monoclinic hafnia, C_i, net spin 1 μB at charge -3 and 0 μB at charge -4, in a metastable form at charge -3 / DD-r2SCAN (remark: one charge is never the lowest (negative U); the same atoms are lower as another defect; an unsure charge correction; such values missed their lab check) / vertical PL energy, conduction band electron captured by the defect at q = -3: 0.79 eV / vertical optical ionization energy, electron to the conduction band, initial charge state -4: 3.42 eV
wurtzite beryllia, Sb_Be / DFT-r2SCAN / minimum Sb–O interatomic distance in charge state 0: 2.07 Å / displacement of Sb from the lattice site in charge state 0: 0.20 Å / minimum Sb–O interatomic distance in charge state -1: 2.09 Å / displacement of Sb from the lattice site in charge state -1: 0.29 Å / minimum Sb–O interatomic distance in charge state -2: 2.10 Å / displacement of Sb from the lattice site in charge state -2: 0.32 Å
Sn-doped Ir(111) (one substitutional Sn in the topmost layer) / RPBE on rescaled rev-vdW-DF2 geometries (remark: the same calculation in rev-vdW-DF2 missed its lab check on pure metals) / substitution energy E_sub (Sn from solid α-Sn, Ir to solid Ir): -1.21 eV / E_segr from a like site at 4.4 Å depth to this site (negative if exothermic): -2.04 eV
Ni solute atom at the [001] symmetric tilt Σ5 (210) grain boundary in face-centred cubic Ag, substituting on the most open Ag site, one solute atom per 0.75 nm² / DFT-r2SCAN (remark: this method missed its lab check) / energy change on moving the solute from a substitutional site in bulk Ag to the segregation site: 0.24 eV